DFT results

alpha-As2Te3 (C2/m), +3% uniaxial strain along [001] by r2SCAN+D3(BJ) -> longest distance from As to its first shell of neighbours 3.007 Å, mean transverse strain -0.515 %
monoclinic ordered AlP0.25As0.25Sb0.5 (Cm, no. 8), under uniaxial strain of +1.5% in the [001] direction by HSE -> longest distance from As to its first shell of neighbours 2.492 Å, mean transverse strain -0.364 %
monoclinic B5N3As2 (Cm, no. 8), (001)-plane biaxial strain: -1% by r²SCAN -> longest distance from As to its first shell of neighbours 2.064 Å, strain normal to the (001) plane 0.390 %
HfZrTiNi4As3P (Pm), +2% biaxial strain in the (001) plane by r²SCAN -> longest distance from As to its first shell of neighbours 2.797 Å, strain normal to the (001) plane -1.460 %
orthorhombic In2BSbAs2 (Imm2, no. 44), under uniaxial strain of +0.5% in the [100] direction by r²SCAN -> longest distance from As to its first shell of neighbours 2.606 Å, mean transverse strain -0.123 %
orthorhombic ordered Rb2K4Sb0.5As0.5Bi (Imm2, no. 44) by GGA-PBEsol -> longest distance from As to its first shell of neighbours 3.526 Å
monoclinic ordered GaP0.5As0.5 (Cm, no. 8), (010)-plane biaxial strain: +3% by r²SCAN -> longest distance from As to its first shell of neighbours 2.512 Å, strain normal to the (010) plane -1.298 %
orthorhombic InGa6As5Bi2 (Imm2, no. 44), (001)-plane biaxial strain: +1.5% by r²SCAN -> longest distance from As to its first shell of neighbours 2.637 Å, strain normal to the (001) plane -1.419 %
Ga7P2As3Sb2 (Cm), at 0.5 GPa by r²SCAN -> longest distance from As to its first shell of neighbours 2.480 Å, change in volume -0.755 %
orthorhombic WAs (Cmcm, no. 63), (001)-plane biaxial strain: -3% by r²SCAN -> longest distance from As to its first shell of neighbours 2.885 Å, strain normal to the (001) plane 3.783 %
monoclinic ordered La2PtPdAs1.5P0.5 (C2, no. 5), (001)-plane biaxial strain: -2% by r²SCAN -> longest distance from As to its first shell of neighbours 2.500 Å, strain normal to the (001) plane 1.525 %
orthorhombic Ag3AsS4 (Pmn2_1, no. 31) by HSE -> longest distance from As to its first shell of neighbours 2.189 Å
triclinic AsF4 (P1, no. 1) by r2SCAN+D3(BJ) -> longest distance from As to its first shell of neighbours 1.955 Å
orthorhombic KLaAs (Imm2, no. 44), P = 2 GPa by r²SCAN -> longest distance from As to its first shell of neighbours 3.418 Å, change in volume -5.219 %
monoclinic ordered In0.8Al0.1Ga0.1As (Cm, no. 8), under uniaxial strain of -1% in the [010] direction by r²SCAN -> longest distance from As to its first shell of neighbours 2.646 Å, mean transverse strain 0.268 %
monoclinic C4H6As10 (P2_1/c, no. 14), P = 1 GPa by r2SCAN+D3(BJ) -> longest distance from As to its first shell of neighbours 1.923 Å, change in volume -7.627 %
Cu3As2O8 (P-1), -1.5% uniaxial strain along [100] by HSE (remark: not the ground state) -> longest distance from As to its first shell of neighbours 1.715 Å, mean transverse strain 0.523 %
orthorhombic Sc2CoAs (Amm2, no. 38), (010)-plane biaxial strain: +2.4% by r²SCAN -> longest distance from As to its first shell of neighbours 2.905 Å, strain normal to the (010) plane -2.434 %
monoclinic Sb2As2Te3 (Pm, no. 6), P = 1.5 GPa by r2SCAN+D3(BJ) -> longest distance from As to its first shell of neighbours 3.197 Å, change in volume -3.761 %
monoclinic WAs2 (C2/m, no. 12), (001)-plane biaxial strain: +0.8% by r²SCAN -> longest distance from As to its first shell of neighbours 2.984 Å, strain normal to the (001) plane -0.529 %
orthorhombic ordered In0.75Ga0.25As (Amm2, no. 38), (001)-plane biaxial strain: +3% by GGA-PBEsol -> longest distance from As to its first shell of neighbours 2.716 Å, strain normal to the (001) plane -2.812 %
orthorhombic B4BiAsSb2 (Amm2, no. 38), (001)-plane biaxial strain: -0.8% by HSE -> longest distance from As to its first shell of neighbours 2.185 Å, strain normal to the (001) plane 0.461 %
monoclinic Ga2Al3BAs6 (Cm, no. 8), (010)-plane biaxial strain: -1.2% by r²SCAN -> longest distance from As to its first shell of neighbours 2.511 Å, strain normal to the (010) plane 0.700 %
monoclinic CdSnAsSb (Cc, no. 9), under uniaxial strain of +2% in the [001] direction by r²SCAN -> longest distance from As to its first shell of neighbours 2.670 Å, mean transverse strain -0.568 %
monoclinic LaY5As6 (C2/m, no. 12), (010)-plane biaxial strain: -1% by r²SCAN -> longest distance from As to its first shell of neighbours 3.001 Å, strain normal to the (010) plane 0.613 %
triclinic AlAsSSe3 (P1, no. 1), under uniaxial strain of -0.8% in the [010] direction by HSE -> longest distance from As to its first shell of neighbours 2.333 Å, mean transverse strain 0.150 %
monoclinic Al6AsP5 (Cm, no. 8), under uniaxial strain of -2% in the [001] direction by r²SCAN -> longest distance from As to its first shell of neighbours 2.434 Å, mean transverse strain 0.510 %
monoclinic ordered Ta0.25Nb0.75As0.25P0.75 (Cm, no. 8), P = 10 GPa by r²SCAN -> longest distance from As to its first shell of neighbours 2.571 Å, change in volume -4.623 %
orthorhombic GaAl2PAs2 (Imm2, no. 44), (100)-plane biaxial strain: -2% by GGA-PBEsol -> longest distance from As to its first shell of neighbours 2.434 Å, strain normal to the (100) plane 1.337 %
AsCl5 (C2/m), at 1.5 GPa by HSE06+D3 -> longest distance from As to its first shell of neighbours 2.251 Å, change in volume -11.46 %
orthorhombic VNiAs (Pnma, no. 62), under uniaxial strain of +3% in the [100] direction by r²SCAN -> longest distance from As to its first shell of neighbours 2.648 Å, mean transverse strain -0.841 %
Ga2Al4N3As3 (Cm), -1% uniaxial strain along [010] by r²SCAN -> longest distance from As to its first shell of neighbours 2.492 Å, mean transverse strain 0.311 %